Simulation summary

GGA-PBEsol predicts that β-Al3Y (r²SCAN geometry) has an average Fermi velocity of 6.32 ×10⁵ m/s. PBEsol on r²SCAN geometries gives interstitial sodium diffusion in ZrN in No. 225 (remark: not checked against measurements) a 3D migration barrier of 1.28 eV and a solution energy at the highest saddle point, relative to bulk Na of 10.16 eV. ωB97X-D3(BJ) predicts that gaseous Mo(PH3)⁺ (sextet, cation of: (phosphine)molybdenum) has a zero point energy (ZPE) of 0.740 eV, an ω_min (harmonic) of 274 cm^-1 and a highest normal-mode frequency (harmonic) of 2540 cm^-1. transition-state theory with Eckart tunneling on ωB97M-V//ωB97X-D3(BJ) predicts that the gas-phase insertion pathway from TiBr4 + SiCl2 to Ti(SiBrCl2)Br3 (remark: this method missed its lab check on rates; part of the path wasn't followed, so the barrier may be higher; may be far slower at low pressure) has a log10 rate constant (cm3 molecule-1 s-1, 100 °C, high-P limit) of -18.7, a log10 rate constant (cm3 molecule-1 s-1, 200 °C, high-P limit) of -17.8, a log10 rate constant (cm3 molecule-1 s-1, 300 °C, high-P limit) of -17.2 and a log10 rate constant (cm3 molecule-1 s-1, 400 °C, high-P limit) of -16.7. DD-PBE0 on HSE06 geometries predicts that titanium substituting for hafnium in m-HfO2 (charge +1, spin 1/2, about C1 symmetry, nucleus: O with 3 Hf at 2.03 to 2.15 Å, 2.73 Å from the atom with the most spin) has a ¹⁷O isotropic hyperfine coupling constant of -6.72 MHz, an anisotropic part b of the ¹⁷O hyperfine interaction (A∥ = a_iso + 2b) of -7.46 MHz, a ¹⁷O C_Q of 0.84 MHz and a spin density integrated over the atom's Voronoi cell of 0.042 electrons. HSE predicts that self-trapped holes (a peroxide at charge +2) in amorphous Ga-Zn oxide (Ga:Zn = 2:1) (on atoms within a few Å of an O site at the top of the valence band, originally bonded to Ga at 1.82 Å, Zn at 1.90 Å, Zn at 1.93 Å, Fermi level at the conduction band minimum, against the perfect film) (remark: a learned potential made the glass; not checked against measurements, and a related check on crystals missed; a single hole may be bound too weakly; one site in one model) has an E_form, charge state +1 of 2.94 eV. ωB97M-V/SMD//B3LYP-D4 predicts that the aqueous cleavage of the Si-O bond of Si(OH)3-OSi(OH)F2 (a cluster model of SiO2) by acid hydrolysis with H3O⁺ (3 further explicit waters, etchant at 1 mol/L, associative path) (remark: this method missed its lab check; probably too high, as the hydronium must stay beside the bond) has an electronic complexation energy (reactant complex minus separated reactants) of -51.1 kJ mol⁻¹, an electronic energy of the first transition state (Si-O bond formation) relative to the separated reactants of -14.9 kJ mol⁻¹, an electronic energy change from the separated reactants to the first intermediate (adduct) of -17.6 kJ mol⁻¹, an electronic energy of TS2 (H transfer) relative to the separated reactants of 20.0 kJ mol⁻¹, an electronic energy of the second reaction intermediate (adduct) measured from the reactants at infinite separation of 18.3 kJ mol⁻¹ and a third-transition-state electronic energy ΔE measured from the isolated reactants (Si–O bond scission accompanied by H transfer) of 22.2 kJ mol⁻¹. PBE0-D3(BJ) gives gaseous Mo(tBu)F5 a permanent dipole moment of 3.98 D, a HOMO energy, E_HOMO of -8.27 eV, a computed ΔE_HOMO-LUMO of 3.96 eV, a zero-point correction of 351.4 kJ mol⁻¹, a standard-state entropy at 298 K of 463 J/(mol K) and a harmonic ν̃ of the most intense IR band of 724 cm^-1.